vdW-DF2 predicts that Ga2Al2B2AsP5 (C2) (remark: doubtful: it includes the strain energy of another functional's geometry) has an enthalpy of mixing ΔH<sub>mix</sub> from the Imm2 end members GaAlBP<sub>3</sub> and GaAlBAs<sub>3</sub> of 16.99 meV per atom.